Relaxed structures from a DFT study of interstitial O near the interface of amorphous ZrO2 on amorphous Al2O3

They can include metastable forms and reference structures, such as a clean host or a free molecule. Learned potentials proposed many of the starting structures, and made any amorphous part.

A periodic cell (Al52O159Zr40), relaxed in r2SCAN:
251
Lattice="11 0 0 0 11 0 0 0 23.5601" pbc="T T T"
O 0.691 4.504 0.133
Al 3.272 7.128 0.075
Zr 0.01 6.555 0.154
Zr 4.608 2.242 0.412
Zr 1.101 9.459 0.377
O 9.592 3.093 0.511
O 3.712 5.4 0.542
O 7.082 7.253 0.485
O 2.294 0.146 0.566
Zr 8.11 1.786 0.81
O 10.092 8.285 1.044
Zr 4.475 9.973 1.035
Zr 8.029 8.909 1.052
O 1.656 7.541 1.267
O 4.368 7.758 1.41
O 8.595 10.938 1.412
O 7.423 4.977 1.57
O 0.833 1.937 1.657
O 6.31 9.812 1.731
Zr 5.333 5.774 1.87
O 4.325 1.059 1.982
O 4.981 3.658 1.996
O 10.198 5.86 2.105
Zr 10.984 3.796 2.153
O 0.752 9.8 2.389
O 6.934 1.607 2.568
O 3.319 9.857 2.696
Zr 2.072 0.589 2.756
O 1.603 4.322 3.059
Zr 10.628 8.047 3.058
O 8.503 8.941 3.103
Zr 2.963 7.917 3.241
O 6.647 6.718 3.337
Zr 8.278 5.351 3.368
O 3.93 6.127 3.374
Zr 7.436 10.79 3.441
Zr 5.17 2.367 3.577
O 9.483 3.614 3.578
O 1.239 7.045 3.921
O 3.283 1.599 4.103
O 9.07 0.773 4.184
O 6.927 3.942 4.189
O 9.368 6.953 4.396
O 6.033 9.607 4.402
O 0.974 0.748 4.461
Zr 2.633 4.99 4.6
O 4.39 3.902 4.7
Zr 7.437 7.968 4.84
Zr 8.342 2.531 5.043
O 10.899 8.974 4.956
O 6.479 1.476 5.147
O 3.437 8.394 5.135
Zr 10.395 10.853 5.511
O 1.779 3.404 5.638
O 8.461 9.717 5.611
O 7.435 6.02 5.723
Zr 2.334 1.424 5.976
Zr 5.81 4.713 5.962
Zr 10.932 7.171 6.067
Zr 4.762 9.486 6.124
O 1.63 5.927 6.183
O 4.163 0.457 6.273
O 10.018 1.973 6.276
O 10.193 5.222 6.333
O 4.216 5.922 6.495
O 6.487 8.419 6.586
O 7.644 3.53 6.702
O 1.303 10.877 6.778
O 4.837 3.281 7.226
Zr 0.731 4.135 7.238
Zr 5.763 1.432 7.446
Zr 8.471 5.382 7.541
O 1.141 8.1 7.453
O 7.79 0.838 7.631
O 9.439 7.42 7.63
Zr 7.819 9.722 7.562
O 9.935 10.471 7.576
Zr 2.911 6.905 7.707
O 1.6 2.34 7.916
O 5.824 10.389 7.933
O 3.776 8.764 7.964
O 6.428 5.224 8.149
Zr 9.578 1.617 8.264
O 6.865 6.588 8.286
O 10.045 3.674 8.43
Zr 0.756 9.864 8.448
O 1.57 5.442 8.571
O 3.952 1.015 8.859
Zr 4.895 4.127 9.118
O 6.131 2.418 9.256
O 4.112 6.058 9.431
O 0.039 0.758 9.537
O 8.394 9.318 9.492
Zr 4.321 10.062 9.545
O 8.793 5.563 9.585
Zr 2.223 1.731 9.787
O 2.198 10.423 9.835
O 3.116 3.652 9.903
Zr 9.474 7.478 9.901
O 8.927 2.143 10.146
O 0.057 8.748 10.057
O 5.787 8.538 10.192
O 2.287 7.447 10.261
Zr 9.619 4.012 10.621
Zr 1.982 5.423 10.57
O 0.752 3.714 10.659
O 5.862 10.975 10.657
O 5.558 4.034 11.117
O 10.765 6.121 11.101
Zr 4.504 7.265 11.073
Zr 5.668 1.879 11.176
Zr 7.291 9.623 11.193
O 3.737 1.554 11.445
Zr 10.185 0.839 11.488
O 3.685 9.119 11.469
O 8.472 7.853 11.598
Zr 1.577 8.971 11.584
O 1.305 1.435 11.769
O 8.209 0.355 11.966
O 8.253 4.454 12.149
O 3.247 5.949 12.202
O 6.191 6.567 12.204
O 10.184 2.698 12.322
Al 6.531 4.832 12.289
O 10.953 10.106 12.32
Al 0.89 3.162 12.378
Al 2.764 1.222 12.915
Al 10.801 6.303 12.883
O 6.491 2.127 13.001
O 1.162 7.48 13.048
Al 7.571 7.354 13.122
O 0.721 4.797 13.192
O 6.982 9.105 13.175
O 2.128 10.475 13.403
O 2.243 2.9 13.544
Al 8.123 1.341 13.556
O 9.132 6.32 13.683
O 4.268 0.645 13.838
Al 2.769 6.607 13.817
O 9.815 0.724 13.894
O 6.636 4.645 14.054
Al 8.421 4.557 14.137
Al 0.335 10.677 14.076
O 3.572 8.198 14.153
Al 3.594 10.016 14.432
Al 5.634 1.527 14.456
O 8.655 2.828 14.488
O 4.397 5.879 14.663
O 7.043 0.462 14.754
Al 1.55 4.082 14.839
Al 6.871 9.689 14.85
O 6.792 7.326 14.91
O 0.867 1.201 15.078
Al 10.235 2.123 15.1
Al 4.927 7.545 15.193
Al 5.416 4.632 15.309
O 1.965 5.826 15.253
O 10.834 9.637 15.408
O 10.846 3.839 15.474
O 5.199 9.496 15.45
O 5.22 2.843 15.57
O 8.245 9.173 15.835
O 8.434 5.215 15.966
O 3.054 10.777 15.953
Al 8.212 7.307 16.091
Al 2.195 1.324 16.229
O 2.397 3.183 16.172
O 9.988 7.075 16.385
O 9.656 1.223 16.519
Al 9.333 10.421 16.542
Al 10.246 5.183 16.603
Al 0.061 8.449 16.691
O 4.329 7.368 16.858
Al 2.259 6.242 16.995
O 5.854 4.894 17.067
Al 4.351 10.299 17.169
Al 5.495 2.424 17.333
O 1.631 7.911 17.34
O 5.274 0.752 17.391
O 7.242 2.847 17.536
Al 7.644 4.654 17.501
O 0.715 5.492 17.538
O 7.358 7.162 17.676
Al 8.508 1.655 17.751
O 10.344 9.685 17.82
O 8.022 10.975 17.809
O 2.463 1.535 17.939
Al 2.518 3.378 17.965
Al 5.618 7.634 18.006
O 9.569 4.362 18.099
O 3.186 5.172 18.078
O 5.551 9.36 18.204
O 2.98 10.065 18.391
O 4.389 3.158 18.592
Al 4.896 4.982 18.637
Al 2.136 8.651 18.873
Al 6.915 10.217 18.907
O 1.142 3.536 19.136
Al 0.129 5.044 19.215
O 7.599 5.109 19.244
O 9.115 2.055 19.328
Al 2.663 0.495 19.447
O 5.308 6.589 19.364
Al 10.678 10.366 19.423
Al 8.003 6.941 19.454
O 9.736 6.832 19.646
O 0.836 0.623 19.742
O 7.668 8.823 19.709
Al 8.793 3.832 19.773
O 0.679 8.977 19.838
O 1.119 6.229 20.159
O 3.044 7.909 20.159
O 6.679 0.416 20.266
Al 0.966 2.297 20.387
O 5.32 4.432 20.446
O 2.72 1.99 20.475
Al 3.949 3.205 20.571
Al 0.002 7.54 20.592
O 9.428 10.781 20.567
Al 8.237 1.276 20.713
O 10.232 4.239 20.734
O 3.725 10.624 20.758
Al 2.681 6.301 21
O 7.808 3.041 21.053
Al 5.694 6.077 21.177
O 7.258 6.933 21.182
O 2.959 4.518 21.341
Al 5.252 0.278 21.436
Al 7.23 8.672 21.414
Al 3.945 8.87 21.383
O 5.04 2.215 21.583
O 5.646 9.353 21.694
Al 6.346 3.458 21.84
O 4.303 6.946 21.94
O 0.405 2.402 22.091
O 0.037 8.059 22.294
Al 9.498 10.623 22.318
O 8.428 1.004 22.484
Al 10.309 3.849 22.544
O 6.335 5.064 22.599
O 8.383 9.285 22.592
O 1.926 6.347 22.651
O 9.382 5.497 22.934
O 3.088 8.919 23.038
Al 2.455 4.54 23.108
O 0.032 10.951 23.07
O 5.075 0.346 23.215
O 2.725 2.768 23.429
Al 1.235 1.524 23.483
O 6.551 2.697 23.497
Al 7.712 5.706 23.499

A periodic cell (Al52O159Zr40, charge +1, net moment 1 μB), relaxed in r2SCAN:
251
Lattice="11 0 0 0 11 0 0 0 23.5601" pbc="T T T"
O 0.687 4.493 0.126
Zr 0.011 6.543 0.146
Al 3.281 7.115 0.07
Zr 4.606 2.238 0.406
Zr 1.102 9.445 0.364
O 9.588 3.083 0.502
O 3.718 5.389 0.547
O 7.056 7.241 0.507
O 2.298 0.132 0.561
Zr 8.105 1.78 0.808
O 10.079 8.268 1.041
Zr 8.025 8.896 1.047
Zr 4.473 9.966 1.028
O 1.64 7.531 1.286
O 4.363 7.752 1.414
O 8.577 10.926 1.429
O 7.429 4.974 1.541
O 0.828 1.912 1.645
O 6.301 9.791 1.75
Zr 5.342 5.772 1.865
O 4.327 1.056 1.98
O 4.993 3.656 1.999
Zr 10.989 3.763 2.128
O 10.195 5.841 2.101
O 0.754 9.786 2.386
O 6.941 1.599 2.599
Zr 2.074 0.576 2.746
O 3.326 9.853 2.701
O 1.611 4.297 3.038
Zr 10.629 8.043 3.046
O 8.507 8.919 3.106
Zr 2.959 7.917 3.239
Zr 8.322 5.343 3.3
O 3.932 6.133 3.372
O 6.668 6.675 3.389
Zr 7.444 10.761 3.422
O 9.488 3.582 3.546
Zr 5.167 2.361 3.571
O 1.234 7.023 3.942
O 3.279 1.605 4.095
O 9.047 0.755 4.211
O 6.974 3.971 4.197
O 9.374 6.936 4.4
O 0.97 0.741 4.451
O 6.066 9.593 4.453
Zr 2.632 4.977 4.561
O 4.414 3.922 4.686
Zr 7.463 7.94 4.877
O 10.918 8.969 4.947
Zr 8.345 2.531 5.036
O 3.439 8.397 5.139
O 6.45 1.544 5.203
Zr 10.4 10.841 5.514
O 1.814 3.4 5.643
O 8.486 9.675 5.638
Zr 5.838 4.708 5.937
O 7.447 6.05 5.852
Zr 2.332 1.41 5.959
Zr 0 7.164 6.032
Zr 4.765 9.481 6.134
O 1.692 5.917 6.186
O 4.155 0.452 6.269
O 10.021 1.982 6.268
O 10.255 5.184 6.276
O 4.301 5.955 6.541
O 7.66 3.568 6.717
O 6.501 8.382 6.656
O 1.294 10.872 6.769
O 4.867 3.334 7.235
Zr 0.789 4.137 7.248
Zr 5.762 1.457 7.442
O 1.168 8.104 7.439
Zr 8.604 5.338 7.501
O 7.799 0.873 7.638
O 9.509 7.336 7.631
Zr 7.817 9.766 7.569
O 9.936 10.486 7.585
Zr 2.946 6.909 7.712
O 1.582 2.332 7.918
O 5.828 10.415 7.919
O 3.795 8.773 7.976
O 6.454 5.322 8.205
Zr 9.602 1.636 8.254
O 10.038 3.737 8.405
O 6.722 6.614 8.421
Zr 0.763 9.862 8.444
O 1.603 5.456 8.58
O 3.957 1.04 8.851
Zr 4.843 4.126 9.148
O 6.13 2.456 9.258
O 0.042 0.764 9.537
O 4.13 6.072 9.451
O 8.388 9.282 9.468
Zr 4.329 10.083 9.548
O 8.701 5.593 9.557
Zr 2.211 1.715 9.791
O 2.203 10.438 9.819
O 3.091 3.652 9.918
Zr 9.499 7.482 9.9
O 8.936 2.173 10.122
O 0.066 8.756 10.055
O 5.787 8.545 10.199
O 2.288 7.458 10.286
O 0.727 3.731 10.646
Zr 9.593 4.038 10.627
Zr 1.96 5.443 10.597
O 5.887 10.988 10.626
O 5.537 4.039 11.125
O 10.737 6.12 11.09
Zr 4.489 7.29 11.101
Zr 5.67 1.881 11.177
Zr 7.299 9.623 11.192
O 3.735 1.537 11.436
Zr 10.179 0.858 11.489
O 3.687 9.153 11.465
O 8.481 7.855 11.593
Zr 1.577 8.992 11.601
O 1.299 1.449 11.766
O 8.204 0.37 11.949
O 8.233 4.464 12.137
O 3.246 5.943 12.205
O 6.186 6.576 12.201
O 10.169 2.723 12.308
Al 6.511 4.838 12.298
O 10.947 10.121 12.311
Al 0.881 3.176 12.368
Al 2.761 1.232 12.916
Al 10.789 6.312 12.884
O 6.482 2.131 13
O 1.152 7.486 13.032
Al 7.571 7.357 13.12
O 0.726 4.815 13.169
O 6.986 9.112 13.165
O 2.122 10.478 13.395
O 2.235 2.911 13.534
Al 8.116 1.348 13.554
O 9.125 6.318 13.677
O 4.259 0.653 13.839
Al 2.769 6.601 13.823
O 9.816 0.742 13.874
Al 8.411 4.563 14.15
O 6.629 4.65 14.057
O 3.572 8.198 14.131
Al 0.328 10.686 14.076
Al 3.59 10.018 14.429
Al 5.628 1.529 14.462
O 8.648 2.834 14.482
O 7.04 0.461 14.746
O 4.393 5.882 14.661
Al 1.549 4.082 14.838
Al 6.868 9.689 14.846
O 6.791 7.334 14.903
O 0.862 1.206 15.074
Al 10.229 2.13 15.098
Al 4.924 7.55 15.189
Al 5.408 4.635 15.315
O 1.957 5.827 15.25
O 5.192 9.496 15.437
O 10.825 9.64 15.399
O 10.84 3.848 15.459
O 5.215 2.847 15.57
O 8.238 9.176 15.835
O 8.428 5.217 15.965
O 3.043 10.769 15.95
Al 8.208 7.311 16.093
Al 2.189 1.32 16.23
O 2.39 3.18 16.169
O 9.986 7.077 16.377
O 9.643 1.224 16.509
Al 9.326 10.421 16.544
Al 10.24 5.187 16.601
Al 0.059 8.452 16.684
O 4.328 7.372 16.853
Al 2.252 6.241 16.995
O 5.85 4.898 17.069
Al 4.344 10.297 17.167
Al 5.49 2.423 17.333
O 1.627 7.911 17.336
O 5.27 0.75 17.374
O 7.236 2.848 17.538
Al 7.64 4.657 17.504
O 0.709 5.491 17.538
Al 8.501 1.655 17.749
O 7.356 7.157 17.676
O 10.342 9.685 17.815
O 8.021 10.973 17.813
O 2.459 1.532 17.938
Al 2.514 3.376 17.962
Al 5.616 7.632 18.004
O 9.562 4.361 18.096
O 3.181 5.173 18.076
O 5.548 9.36 18.198
O 2.979 10.062 18.393
O 4.382 3.155 18.59
Al 4.891 4.981 18.635
Al 2.133 8.649 18.871
Al 6.911 10.213 18.907
O 1.14 3.534 19.133
Al 0.125 5.04 19.214
O 9.109 2.05 19.328
O 7.596 5.106 19.251
Al 2.658 0.491 19.446
O 5.309 6.588 19.366
Al 10.675 10.363 19.418
Al 7.998 6.935 19.459
O 0.831 0.619 19.74
O 9.729 6.832 19.653
O 7.653 8.813 19.712
Al 8.788 3.826 19.771
O 0.675 8.975 19.836
O 1.111 6.223 20.166
O 3.038 7.902 20.159
O 6.675 0.409 20.27
Al 0.961 2.293 20.38
O 5.317 4.425 20.441
O 2.715 1.984 20.476
Al 3.945 3.2 20.567
Al -0.001 7.54 20.591
O 9.422 10.772 20.565
Al 8.234 1.269 20.715
O 10.229 4.232 20.73
O 3.72 10.618 20.763
Al 2.675 6.295 21
O 7.811 3.035 21.063
Al 5.687 6.071 21.172
O 7.257 6.925 21.203
O 2.958 4.513 21.343
Al 5.248 0.271 21.437
Al 7.221 8.668 21.415
Al 3.939 8.864 21.38
O 5.033 2.211 21.589
O 5.638 9.346 21.707
Al 6.342 3.452 21.836
O 4.298 6.941 21.942
O 0.4 2.391 22.086
O 0.047 8.059 22.298
Al 9.498 10.611 22.312
O 8.426 0.989 22.491
Al 10.304 3.839 22.531
O 6.318 5.055 22.597
O 8.38 9.273 22.595
O 1.927 6.339 22.659
O 9.38 5.497 22.928
O 3.083 8.907 23.042
Al 2.456 4.531 23.107
O 0.03 10.94 23.071
O 5.083 0.343 23.22
O 2.72 2.759 23.432
Al 1.235 1.508 23.467
O 6.551 2.692 23.501
Al 7.702 5.717 23.463

A periodic cell (Al52O159Zr40, charge +1, net moment 1 μB), relaxed in r2SCAN:
251
Lattice="11 0 0 0 11 0 0 0 23.5601" pbc="T T T"
O 0.713 4.499 0.106
Zr 0.023 6.53 0.179
Zr 1.112 9.459 0.317
Zr 4.609 2.224 0.43
O 2.313 0.131 0.508
O 9.602 3.077 0.504
O 3.841 5.348 0.495
O 6.983 7.174 0.516
Zr 8.1 1.787 0.795
O 9.915 8.178 1
Zr 7.944 8.853 1.02
Zr 4.42 9.982 1.032
O 4.322 7.72 1.432
O 8.516 10.911 1.383
O 1.392 7.612 1.452
O 0.837 1.912 1.628
O 7.445 4.922 1.578
O 6.237 9.763 1.752
Zr 5.392 5.722 1.906
O 4.313 1.013 1.992
O 4.988 3.619 2.04
Zr 10.988 3.769 2.146
O 10.193 5.755 2.086
O 0.591 9.928 2.267
O 6.938 1.609 2.576
Zr 2.013 0.573 2.748
O 3.192 9.798 2.662
Zr 10.635 8.132 2.94
O 1.649 4.29 2.997
O 8.478 8.944 3.084
Zr 2.955 7.846 3.227
Zr 8.337 5.323 3.37
O 3.942 6.076 3.377
O 6.681 6.667 3.358
Zr 7.413 10.764 3.365
Zr 5.164 2.321 3.61
O 9.523 3.565 3.608
O 1.196 7.022 3.962
O 3.256 1.576 4.1
O 6.977 3.929 4.224
O 9.007 0.678 4.263
O 9.431 6.957 4.331
O 6.078 9.614 4.443
O 0.954 0.713 4.473
Zr 2.691 4.861 4.565
O 4.43 3.846 4.748
O 10.965 9.022 4.84
Zr 7.488 7.934 4.856
Zr 8.348 2.494 5.051
O 3.429 8.347 5.116
O 6.448 1.499 5.192
O 1.715 3.343 5.598
Zr 10.38 10.803 5.55
O 7.555 5.993 5.736
O 8.541 9.518 5.735
Zr 0.112 7.14 5.806
Zr 2.326 1.381 5.973
Zr 5.881 4.724 6.006
O 1.706 5.842 6.123
Zr 4.781 9.427 6.098
O 4.17 0.399 6.266
O 10.054 1.96 6.298
O 10.228 5.371 6.425
O 4.24 5.901 6.487
O 6.427 8.271 6.574
O 7.757 3.495 6.731
O 1.322 10.83 6.796
O 4.9 3.228 7.215
Zr 0.717 4.114 7.206
Zr 5.792 1.365 7.395
O 1.059 8.025 7.394
O 7.799 0.743 7.605
Zr 8.488 5.322 7.594
Zr 2.924 6.856 7.647
O 9.953 10.429 7.608
Zr 7.85 9.503 7.661
O 1.618 2.349 7.901
O 9.039 7.528 7.883
O 5.824 10.3 7.939
O 6.432 5.271 8.026
O 3.716 8.73 7.957
Zr 9.526 1.583 8.256
O 10.007 3.728 8.427
Zr 0.745 9.811 8.444
O 1.571 5.439 8.532
O 3.943 0.984 8.842
Zr 5.092 4.17 9.048
O 6.165 2.352 9.245
O 6.823 7.901 9.171
O 4.104 6.065 9.447
O 0.056 0.77 9.515
Zr 4.277 10.086 9.46
O 8.624 5.575 9.627
O 8.516 9.575 9.673
Zr 2.235 1.779 9.773
O 3.195 3.646 9.817
O 2.187 10.38 9.859
Zr 9.417 7.494 9.964
O 5.875 8.39 9.988
O 8.949 2.153 10.147
O 0.08 8.695 10.074
O 2.267 7.386 10.392
Zr 2.045 5.324 10.487
O 0.791 3.691 10.642
Zr 9.605 4.052 10.632
O 5.835 10.866 10.702
Zr 5.669 1.852 11.146
O 5.61 4.014 11.089
O 10.672 6.074 11.103
Zr 4.404 7.153 11.167
Zr 7.414 9.79 11.342
O 3.739 1.556 11.429
O 3.851 9.061 11.362
Zr 10.232 0.878 11.454
O 8.414 7.916 11.648
Zr 1.582 8.976 11.574
O 1.308 1.444 11.767
O 8.214 0.465 12.012
O 8.262 4.453 12.171
O 3.249 5.867 12.234
O 6.179 6.561 12.199
O 10.194 2.727 12.308
Al 6.54 4.815 12.296
O 10.938 10.114 12.304
Al 0.899 3.18 12.387
Al 2.768 1.228 12.908
Al 10.794 6.297 12.881
O 6.475 2.142 12.988
O 1.157 7.474 13.05
O 0.718 4.8 13.207
Al 7.537 7.37 13.153
O 6.963 9.139 13.233
O 2.143 10.454 13.362
O 2.26 2.912 13.534
Al 8.133 1.408 13.599
O 9.119 6.339 13.688
O 4.263 0.646 13.832
Al 2.739 6.595 13.833
O 9.818 0.749 13.903
O 6.63 4.646 14.061
O 3.593 8.188 14.09
Al 0.325 10.683 14.066
Al 8.419 4.588 14.16
Al 5.619 1.548 14.442
Al 3.597 10.013 14.426
O 8.674 2.865 14.511
O 4.381 5.872 14.661
O 7.037 0.504 14.772
Al 1.556 4.083 14.849
O 6.779 7.307 14.914
Al 6.858 9.737 14.899
O 0.889 1.204 15.049
Al 10.257 2.135 15.113
Al 4.923 7.536 15.18
Al 5.405 4.63 15.316
O 1.952 5.83 15.272
O 10.833 9.646 15.404
O 10.863 3.843 15.498
O 5.181 9.496 15.451
O 5.213 2.84 15.578
O 8.238 9.179 15.842
O 3.044 10.766 15.947
O 8.436 5.228 15.971
Al 8.216 7.304 16.083
Al 2.197 1.322 16.223
O 2.405 3.179 16.17
O 9.992 7.083 16.38
O 9.681 1.23 16.524
Al 9.339 10.428 16.544
Al 10.25 5.191 16.618
Al 0.062 8.456 16.69
O 4.315 7.365 16.841
Al 2.254 6.25 17.01
O 5.85 4.901 17.065
Al 4.334 10.29 17.173
Al 5.496 2.408 17.339
O 1.631 7.922 17.345
O 5.276 0.733 17.412
O 7.241 2.853 17.542
Al 7.639 4.667 17.508
O 0.705 5.519 17.569
Al 8.521 1.671 17.744
O 7.362 7.149 17.665
O 10.344 9.688 17.821
O 8.018 10.994 17.783
O 2.448 1.529 17.934
Al 2.512 3.373 17.966
Al 5.617 7.617 17.985
O 9.557 4.363 18.099
O 3.174 5.17 18.084
O 5.541 9.342 18.189
O 2.975 10.065 18.4
O 4.377 3.148 18.576
Al 4.882 4.969 18.626
Al 2.125 8.656 18.882
Al 6.894 10.237 18.867
O 1.131 3.543 19.13
Al 0.12 5.056 19.238
O 9.136 2.044 19.323
O 7.6 5.117 19.258
O 5.304 6.576 19.342
Al 2.648 0.502 19.445
Al 8.025 6.956 19.433
Al 10.667 10.364 19.428
O 9.755 6.831 19.646
O 0.825 0.62 19.741
O 7.683 8.847 19.656
Al 8.786 3.823 19.768
O 0.67 8.976 19.849
O 6.672 0.416 20.249
O 1.103 6.212 20.237
O 3.029 7.904 20.172
Al 0.944 2.3 20.373
O 5.306 4.415 20.426
O 2.702 1.999 20.467
Al 3.934 3.207 20.578
Al 0.001 7.546 20.619
O 9.417 10.767 20.577
Al 8.238 1.262 20.698
O 10.222 4.225 20.734
O 3.709 10.639 20.763
O 7.792 3.013 21.025
Al 2.681 6.299 21.023
Al 5.756 6.054 21.117
O 7.277 6.968 21.145
Al 3.949 8.896 21.348
Al 5.25 0.286 21.431
O 2.954 4.525 21.359
Al 7.227 8.703 21.35
O 5.024 2.208 21.587
O 5.644 9.366 21.652
Al 6.342 3.437 21.822
O 4.372 6.932 21.891
O 0.405 2.392 22.084
O 0.086 8.065 22.324
Al 9.469 10.613 22.331
O 8.412 1.003 22.478
Al 10.319 3.843 22.538
O 6.404 5.049 22.531
O 8.341 9.276 22.583
O 2.014 6.387 22.746
O 9.392 5.493 22.934
O 3.138 8.877 23.04
Al 2.489 4.534 23.129
O 0.019 10.938 23.053
O 5.087 0.334 23.219
O 2.737 2.76 23.438
Al 1.247 1.517 23.456
O 6.54 2.702 23.497
Al 7.724 5.67 23.509
Al 3.517 7.073 23.514
